Within r²SCAN+rVV10, a surface Ti atom (bonded to 6 Si, and to N of the adsorbate; 0.1 Å below the adsorbate-free surface's top heavy atom) beside reacted NO (split into N (on Si and Ti) and O (on Si and Ti)) on clean C54-TiSi2(001) (adsorbed at an areal density of 0.64/nm²) (remark: the thin slab distorts; the surface is metastable, as it has a lower form; other products may be lower) is found to have a shortest Ti–Si bond of 2.53 Å, a longest Ti–Si bond length of 2.90 Å and a Ti(surface)-N(adsorbate) bond distance of 2.31 Å.